Computed values

We ran r2SCAN-D4//ωB97X-D3(BJ) on the gas-phase dissociative electron attachment e⁻ + HfEt(NMe2)2 → Hf(NMe2)2 + C2H5⁻ (remark: not checked against measurements) and found that its 0 K thermochemical threshold energy is 3.35 eV.
We ran r2SCAN+rVV10 on the ligand transfer F* + HCl → Cl* + HF, which hands Cl to a top Si atom (originally bonded to 3 N and 1 F) on β-Si3N4(0001) (θ_F = 6.0 nm⁻², θ_NH = 6.0 nm⁻²) (1.50 nm² cell) (remark: this method missed its lab check on barriers) and found that its forward activation barrier starting from the adsorbed reactant is 2.13 eV, its transition state energy with respect to the separated reactants is 1.86 eV, its reverse reaction barrier with the products still adsorbed is 1.49 eV and its maximum energy climb along the path through desorption, from any state to a later one is 2.13 eV.
When aqueous Si-H bond oxidation with AcOOH as the oxidant in the SiH2(GeH3)-H cluster used to model SiGe (3 further explicit waters, etchant at 1 mol/L, multistep oxidation) is calculated with LC-ωPBE-D3(BJ)/SMD//B3LYP-D4 (remark: this method missed its lab check), the overall free-energy barrier ΔG‡ (25 °C, largest climb from the reactants or any earlier minimum) is 157.0 kJ/mol and the log10(k_Eyring/s⁻¹) per bond at 25 °C with 1 mol/L etchant is -14.7.
We ran RPBE//PBE0-D3(BJ) on the gas-phase reaction SiI3OCH(CH2N(CH3)2)(CH3) → SiI3OCH(CH2NCH3)(CH3) + CH3 (remark: not checked against measurements; a species has a lower, rearranged form) and found that its enthalpy of reaction at 298 K is 247.1 kJ/mol.
When gaseous BMe2 (name: dimethylboron) is calculated with B2GP-PLYP-D3(BJ)//ωB97X-D3(BJ), the adiabatic IP is 5.99 eV.
We ran rev-vdW-DF2 on CH3O on Al-terminated Al3Ta(110) and found that its net QTAIM charge on the adsorbate is -0.97 e, its adsorption-induced work function change at a coverage of one adsorbate per 1.4 nm² is -0.19 eV and its harmonic ν_max of the adsorbate is 3007 1/cm.
When the reaction O-H* + Hf(NMe2)4 → O-Hf(NMe2)3* + HNMe2 (Hf(NMe2)4 = tetrakis(dimethylamido)hafnium) at a full inhibitor layer of bis(dimethylamino)dimethylsilane (bound by SiMe2(NMe2)2 + H* → SiC4H12N* + C2H7N; 2.3 per nm²), less one molecule per cell, on hydroxylated monoclinic ZrO2(-111), with 4.5 bridging OH per nm² (1.33 nm² cell, gas at 10 Pa) is calculated with transition-state theory on rev-vdW-DF2//r2SCAN+rVV10 (remark: not checked against measurements; with estimated vibrations), the common logarithm of the net per-site reaction rate in s⁻¹ at 150 °C, competition from other reactions ignored is 2.9, the common logarithm of the net per-site reaction rate in s⁻¹ at 250 °C, competition from other reactions ignored is 0.8 and the common logarithm of the net per-site reaction rate in s⁻¹ at 350 °C, competition from other reactions ignored is -0.6.
We ran rev-vdW-DF2 on O3 adsorbed on Rh(111) precovered with 6.0 O per nm² (1.01 nm² cell) (remark: an adsorbed state may be short-lived; it may split as it lands) and found that its net QTAIM charge on the adsorbate is -0.64 e, its ΔΦ (after minus before adsorption) is 0.15 eV and its harmonic ν_max of the adsorbate is 808 1/cm.
When the gas-phase dissociative electron attachment e⁻ + MnCp(OH) → MnCp⁻ + OH is calculated with ωB97M-V//ωB97X-D3(BJ) (remark: not checked against measurements), the 0 K thermochemical threshold energy is 3.49 eV.
We ran r2SCAN on r2SCAN+rVV10 geometries on a surface Hf atom (bonded to 4 F and 4 O; 2.2 Å below the adsorbate-free surface's top heavy atom; one of 2 alike) beside reacted HfI4 (split into HfI3 (on F) and I (on Hf)) on fluorinated monoclinic HfO2(-111), with 18.3 F per nm² (coverage 0.76 per nm²) (remark: the surface is metastable, as it has a lower form; other products may be lower) and found that its Bader atomic charge q(Hf) in the electronic ground state is 2.74 e and its highest minus lowest initial-state Hf 4f7/2 core-level shift (CLS) among like atoms is 0.19 eV.
We ran HSE on a phosphorus–hydrogen defect pair (P_N–H_i) in gallium(III) nitride (GaN) (charge 0, spin 1/2, about Cs symmetry, nucleus: Ga with 4 N at 1.95 to 1.97 Å and 1 H at 2.22 Å, 2.22 Å from the atom with the most spin, mean of 2 alike) (remark: this charge is never the stable one) and found that its ⁶⁹Ga quadrupole coupling constant is 4.83 MHz, its η is 0.10, its net unpaired spin inside the atomic Voronoi polyhedron is 0.008 electrons, its PAW-sphere s spin population of the atom is -0.002 electrons, its integrated p spin density inside the atomic PAW sphere is 0.001 electrons and its d-orbital spin population in the atom's PAW sphere is 0.009 electrons.
We ran ωB97X-D3(BJ) on gaseous BCl2(OEt)⁻ (doublet, anion of: dichloro(ethoxy)borane) (remark: the ion is at best metastable) and found that its B–Cl distance (center to ligand) is 1.906 Å, its d(B–O) is 1.410 Å, its Cl-B-Cl bond angle is 109 deg and its bond angle ∠(Cl–B–O) is 113 deg.
When Mg-doped, O-deficient tetragonal ZrO2 (P42/nmc) with Mg on 3.12% of cation sites and compensating vacancies on 1.56% of O sites (clamped to the polar phase's (001) plane at -3% biaxial strain, in its own lowest orientation, one quasi-random Zr31MgO63 cell) is calculated with r²SCAN (remark: not checked against measurements), the shortest pseudocubic lattice parameter is 4.918 Å, the pseudocubic lattice parameter bpc, with apc ≤ bpc ≤ cpc is 5.119 Å and the long-axis lattice parameter of the pseudocubic cell is 5.253 Å.
When substitutional fluorine on the oxygen site (FO) in HZO (HfZrO4) [Pc] (an ordered alloy, in its lowest form at each charge) is calculated with HSE (remark: the supercell may bias an open shell's anisotropy; a charge isn't stable at this strain; not checked against measurements), the CTL (0/-1) referenced to the valence band edge, -2% in-plane biaxial strain on (001) is 5.242 eV.
When H/Ni(100) with 12.5 H atoms nm⁻² adsorbed on the originally clean surface (0.96 nm² cell) is calculated with rev-vdW-DF2//r2SCAN+rVV10 (remark: its electronic state is in doubt; r2SCAN+rVV10 missed its lab check on level shifts), the surface work function is 5.28 eV and the work function change relative to the unmodified surface is 0.09 eV.
We ran r2SCAN+rVV10 on bis(tert-butylimido)bis(dimethylamido)molybdenum adsorbed on a full inhibitor layer of acetic acid (bound by AcOH → C2H3O* + O* + ½ H2; 3.9 per nm²), less one molecule per cell, on bare Mo(110) (1.54 nm² cell) and found that its nearest-neighbor distance from the molecule's H to surface Mo is 3.18 Å, its z-position of the precursor Mo relative to the top heavy atom of the undisturbed layer is 2.8 Å and its sum of the Bader net atomic charges over the adsorbed molecule is 0.00 e.
We ran B2GP-PLYP-D3(BJ)//ωB97X-D3(BJ) on the gas-phase dissociative electron attachment e⁻ + Sb(OH) → Sb + OH⁻ (remark: not checked against measurements) and found that its 0 K thermochemical threshold energy is 1.29 eV.
When gaseous TaF4(NHtBu)⁺ (doublet, cation of: (tert-butylamido)tetrafluorotantalum) is calculated with ωB97X-D3(BJ) (remark: the ion is at best metastable), the q_Hirshfeld(Ta) is 1.06 e, the Hirshfeld q_min(F) is -0.18 e, the Hirshfeld charge of the most positive fluorine atom is -0.13 e, the Hirshfeld charge on the tert-butylamido ligand is 0.57 e, the Hirshfeld spin population ρ_spin(Ta) is 0.01 and the min. Hirshfeld spin on one F atom is 0.00.
When the etch step (*Si)2(*SiBr)SiBr + H(g) → Si-H-Si, with the radical bridging the two atoms whose bond has parted (H• breaking the Si-Si dimer bond) on Si(100)-(2×1) slab fully Br-capped at the dimers, one Br per dimer atom (1.18 nm² cell) is calculated with RPBE//r2SCAN+rVV10 (remark: not checked against measurements), the energy of adsorption before the reaction step (negative if bound) is 0.09 eV.
We ran r2SCAN-D4/SMD//B3LYP-D4 on the aqueous cleavage of the Si-O bond of Si(OH)3-OAl(OH)3⁻ (a cluster model of a silicate of Al) by HF2⁻ (3 further explicit waters, etchant at 1 mol/L, associative path) (remark: this method missed its lab check; continuum solvation is poor at so high a charge; the metal has fewer neighbors than in many solids, so may react far more easily than its film; the metal may hold too few waters; forms with a further bridge, which can be much lower, were left out) and found that its overall free-energy barrier ΔG‡ (25 °C, largest climb from the reactants or any earlier minimum) is 58.7 kJ/mol and its log10(k_Eyring/s⁻¹) per bond at 25 °C with 1 mol/L etchant is 2.5.
We ran scalar-relativistic r2SCAN on a pair of neutral Ca and Ta atoms in vacuum (lowest electronic state found, relative to the separate atoms) (remark: not checked against measurements) and found that its interatomic potential at 0.7 Å is 611.2 eV, its interatomic potential at 0.8 Å is 365.1 eV and its interatomic potential at 0.9 Å is 223.0 eV.
We ran r2SCAN+rVV10 on one Ne atom in amorphous AlN (at one cell's lowest site, centred 2.34 Å from the nearest atom of the undisturbed glass, closest contact Ne to Al 2.41 Å, at rest) (remark: a learned potential made the glass) and found that its harmonic wavenumber ν̃ of the highest-frequency guest mode in a rigid glass matrix is 330 1/cm, its 2nd highest harmonic frequency from the guest-only partial Hessian is 260 1/cm and its 3rd highest harmonic vibrational wavenumber of the guest in the rigid glass is 140 1/cm.
We ran rev-vdW-DF2 with HSE06 band edges on substitutional chromium on the arsenic site (CrAs) in arsenic selenide (As2Se3) [C2/m] (on the 4i site with 6 Se neighbours at a mean 2.68 Å, with the pure elements as reservoirs) (remark: not checked against measurements) and found that its energy of defect formation with the Fermi level at the gap centre is -1.12 eV and its most stable charge state with the Fermi level at midgap is 0.00 e.
When rutile TiO2 with 1 Ti replaced by Al and 1 by Ta in a supercell of 8 formula units (lowest arrangement found, (001) film at 0% biaxial strain, space group Cm) is calculated with GGA-PBEsol (remark: not checked against measurements), the lowest zone-centre optical mode frequency (24-atom cell, LO–TO splitting neglected) is 52 1/cm and the highest long-wavelength optical phonon frequency (24-atom cell, no longitudinal-transverse splitting) is 837 1/cm.
We ran PBE0-D3(BJ)//ωB97X-D3(BJ) on the gas-phase dissociation InMe2(O2CH) → InMe(O2CH) + CH3 (remark: not checked against measurements) and found that its bond dissociation energy at 0 K is 2.68 eV.
We ran PBE0-D3(BJ)/SMD//B3LYP-D4 on the aqueous cleavage of the Ge-Si bond of GeH2-Si on an edge of a ten-atom cage cut from silicon and capped with H, as on a (100) face, with Si elsewhere (a cluster model of SiGe) by HF (3 further explicit waters, etchant at 1 mol/L, direct path with no adduct) (remark: this method missed its lab check; the change with temperature is unreliable; ωB97M-V's barriers for Ge and SiGe are far above those from measured etch rates) and found that its log10(k_Eyring/s⁻¹) per bond at 80 °C with 1 mol/L etchant is -14.7.
When a Zn atom (neighbours O at 1.87, 1.95 and 2.19 Å; H at 1.69 Å; nearest metal Ga at 2.91 Å; 1.69 Å from the defect) at an O vacancy holding one H (charge -1; as H on metal; the missing O was bonded to 1 Ga and 3 Zn; nearest metals Zn at 2.0 Å, Ga at 2.2 Å, Zn at 2.5 Å, Zn at 2.5 Å and Zn at 2.7 Å) in amorphous InGaZnO4 of low density (5.53 g/cm³) is calculated with r2SCAN ΔSCF (remark: not checked against measurements; a learned potential made the glass; it may ionize in a larger cell; metals trap two of the electrons, and in HSE06 such forms are almost never as stable as charge +1; without the cell's charged background, about 0.2 eV higher per unit of positive charge), the core-electron binding energy shift ΔCEBE of Zn 2p from the Zn mean in the defect-free film is 0.45 eV.
When normal O site near the interface of an amorphous SiO2 film on amorphous InGaZnO4 (4.2 Å into the amorphous InGaZnO4 from interface 1, total charge +1, reaction: O-H → H on another O, sought towards the channel's middle) is calculated with HSE06 + transition-state theory with a kT/h prefactor (remark: one path at one site in one model; the reactants have a lower arrangement; not checked against measurements), the log10 of the ZPE-corrected forward rate constant in s⁻¹ at 125 °C is 10.2 and the log10 of the ZPE-corrected forward rate constant in s⁻¹ at 400 °C is 11.5.
We ran transition-state theory on rev-vdW-DF2//r2SCAN+rVV10 (no better than guessing on published processes) on the initial uptake of RuO4 with no inhibitor on bare Ru(0001) versus amorphous Si2N2O with 1.7 NH2, 3.4 OH and 3.4 NH per nm² (precursor at 10 Pa) (remark: this method missed its lab check on sticking probabilities; first steps on ideal surfaces, not a film's selectivity; one patch of a glass that a learned potential made; the limits are for a further step that takes 1 s or no time; the slab has a lower form; this approach missed its lab check on selectivity; uptake on Ru(0001) may be too high) and found that its lower estimate of log10 of the relative uptake rate, Ru(0001) vs. Si2N2O, at T = 150 °C is 10.5, its lower estimate of log10 of the relative uptake rate, Ru(0001) vs. Si2N2O, at T = 250 °C is 9.2, its lower estimate of log10 of the relative uptake rate, Ru(0001) vs. Si2N2O, at T = 350 °C is 8.3, its upper limit of log10 of the uptake rate on Ru(0001) over that on Si2N2O at 150 °C is 21.2, its upper limit of log10 of the uptake rate on Ru(0001) over that on Si2N2O at 250 °C is 20.5 and its upper limit of log10 of the uptake rate on Ru(0001) over that on Si2N2O at 350 °C is 19.9.
When Al substituting for Hf at the 180° domain wall on (010) in ferroelectric orthorhombic (Pca2_1) Hf0.5Zr0.5O2 (with the tetragonal pattern kept and the polar layers in register, cations ordered in planes that alternate along c, at +1% biaxial strain across the polar axis, charge -1, defect at (0, 0, 0) of the non-polar parent's cell, one defect per 53 Å² of wall) is calculated with r2SCAN+rVV10 (remark: not checked against measurements; the wall slides freely from some places; the wall is held partway through a step, so it depends on the defects' spacing; uncorrected for its images' field, which can attract the wall), the defect–wall interaction energy, with attraction counted as positive is 0.356 eV.
We ran transition-state theory on optB88-vdW//r2SCAN+rVV10 on the reaction OctPO3H2 → C8H18O3P* + H* (by O-H scission; OctPO3H2 = octylphosphonic acid) on bare Ru(0001) (1.57 nm² cell, gas at 10 Pa) (remark: r2SCAN+rVV10 missed its lab check on sticking probabilities; crowded by its periodic images) and found that its common logarithm of the net per-site reaction rate in s⁻¹ at 150 °C, competition from other reactions ignored is 4.3, its common logarithm of the net per-site reaction rate in s⁻¹ at 250 °C, competition from other reactions ignored is 4.2, its common logarithm of the net per-site reaction rate in s⁻¹ at 350 °C, competition from other reactions ignored is 4.2 and its common logarithm of the net per-site reaction rate in s⁻¹ at 450 °C, competition from other reactions ignored is 4.1.
When an adlayer of acac on the Al/Sc-terminated Al3Sc(111) surface (1.16 nm² cell, acac: acetylacetonate) is calculated with rev-vdW-DF2, the Φ at 0.9 adsorbates per nm² is 3.80 eV, the mean Bader charge per adsorbate at 0.9 per nm² is -2.33 e, the Φ at 1.7 adsorbates per nm² is 3.61 eV, the mean Bader charge per adsorbate at 1.7 per nm² is -2.34 e, the Φ at 2.6 adsorbates per nm² is 3.42 eV and the mean Bader charge per adsorbate at 2.6 per nm² is -2.32 e.